DFT results

Q: What does r2SCAN give for RbNi2Se3 in R-3m?
A: The ε$_{inf}$ is 12.47, the frequency of the lowest-lying optical mode is 48 cm⁻¹, the maximum zone-center phonon frequency with LO-TO splitting is 293 cm⁻¹, the highest principal index of refraction is 4.04 and the average transverse effective charge of nickel is 0.31 e.

Task: estimate the r2SCAN result for LiBF$_{4}$ (lithium borofluoride) in Cmcm.
Answer: ε$_{inf}$ 1.82, frequency of the lowest-lying optical mode 62 cm⁻¹, maximum zone-center phonon frequency with LO-TO splitting 1234 cm⁻¹ and polar coupling factor 1/ε(∞) − 1/ε(0) 0.343

Task: estimate the r2SCAN result for NbOCl3 in P-421m.
Answer: ε$_{inf}$ 3.70

Q: What does r2SCAN give for AcScO$_{3}$ in Pnma?
A: The ε$_{inf}$ is 4.51, the min ω$_{opt}$(Γ) is 68 cm⁻¹, the maximum zone-center phonon frequency with LO-TO splitting is 682 cm⁻¹ and the mean polar phonon frequency is 163 cm⁻¹.

Task: estimate the r2SCAN result for K2Mg(CO3)2 in R-3m.
Answer: ε$_{inf}$ 2.47, frequency of the lowest-lying optical mode 79 cm⁻¹, maximum zone-center phonon frequency with LO-TO splitting 1570 cm⁻¹ and polar coupling factor 1/ε(∞) − 1/ε(0) 0.245

Q: What does r2SCAN give for NaSrSb in Pnma?
A: The ε$_{inf}$ is 7.88.

Task: estimate the r2SCAN result for RaIF in P4/nmm.
Answer: ε$_{inf}$ 3.46

Task: estimate the r2SCAN result for Ba$_{4}$PtSe$_{3}$ in Pm$\bar{3}$m.
Answer: ε$_{inf}$ 5.76

Task: estimate the HSE06 result for La$_{2}$Cu$_{2}$O$_{2}$SeS in P4mm.
Answer: ε$_{inf}$ 6.20, frequency of the lowest-lying optical mode 61 cm⁻¹ and highest phonon frequency 558 cm⁻¹

Q: What does r2SCAN give for BiZr3F15 in R3m?
A: The ε$_{inf}$ is 2.63, the frequency of the lowest-lying optical mode is 22 cm⁻¹, the maximum zone-center phonon frequency with LO-TO splitting is 646 cm⁻¹, the highest principal index of refraction is 1.62 and the maximum principal value of the zirconium Born effective charge tensor is 5.54 e.

Task: estimate the r2SCAN result for LuWN$_{3}$ in Pna2$_{1}$.
Answer: ε$_{inf}$ 11.62

Task: estimate the r2SCAN result for NaC$_{4}$N$_{3}$ (NaTCM) in R$\bar{3}$c.
Answer: ε$_{inf}$ 2.66, min ω$_{opt}$(Γ) 91 cm⁻¹ and maximum zone-center phonon frequency with LO-TO splitting 2283 cm⁻¹

Task: estimate the r2SCAN result for Rb3BAs2 in C2/c.
Answer: ε$_{inf}$ 4.25

Task: estimate the r2SCAN result for WOBr$_{3}$ (tungsten(V) oxytribromide) in C2/m.
Answer: ε$_{inf}$ 6.29

Q: What does r2SCAN give for LiBa$_{2}$CuP$_{2}$ in Pnma?
A: The ε$_{inf}$ is 9.09, the min ω$_{opt}$(Γ) is 63 cm⁻¹ and the maximum zone-center phonon frequency with LO-TO splitting is 389 cm⁻¹.

Task: estimate the r2SCAN result for Cs2LuF5 in I-4m2.
Answer: ε$_{inf}$ 2.12, min ω$_{opt}$(Γ) 35 cm⁻¹ and maximum zone-center phonon frequency with LO-TO splitting 493 cm⁻¹

Task: estimate the r2SCAN result for Be$_{2}$Al$_{2}$S$_{5}$ in P1.
Answer: ε$_{inf}$ 4.76, min ω$_{opt}$(Γ) 161 cm⁻¹, maximum zone-center phonon frequency with LO-TO splitting 625 cm⁻¹ and mean polar phonon frequency 354 cm⁻¹

Task: estimate the r2SCAN result for Ba3InSe4Cl in I4/mcm.
Answer: ε$_{inf}$ 5.21

Q: What does r2SCAN give for VSbO4 in I41/a?
A: The ε$_{inf}$ is 8.82, the min ω$_{opt}$(Γ) is -139 cm⁻¹ and the maximum zone-center phonon frequency with LO-TO splitting is 846 cm⁻¹.

Task: estimate the r2SCAN result for NaAlS$_{2}$ in I$\bar{4}$2d.
Answer: ε$_{inf}$ 3.80

Task: estimate the r2SCAN result for α-ZrNI in Pmmn.
Answer: ε$_{inf}$ 5.84

Task: estimate the r2SCAN result for RbKWO$_{4}$ in Cmcm.
Answer: ε$_{inf}$ 2.45, min ω$_{opt}$(Γ) 15 cm⁻¹ and maximum zone-center phonon frequency with LO-TO splitting 947 cm⁻¹

Q: What does HSE06 give for NaTa(BO$_{3}$)$_{2}$ in R$\bar{3}$?
A: The ε$_{inf}$ is 3.10, the min ω$_{opt}$(Γ) is 134 cm⁻¹ and the maximum zone-center phonon frequency with LO-TO splitting is 1454 cm⁻¹.

Task: estimate the r2SCAN result for Cs$_{2}$SbF$_{7}$ in Fm$\bar{3}$m.
Answer: ε$_{inf}$ 2.56, min ω$_{opt}$(Γ) -34 cm⁻¹ and maximum zone-center phonon frequency with LO-TO splitting 654 cm⁻¹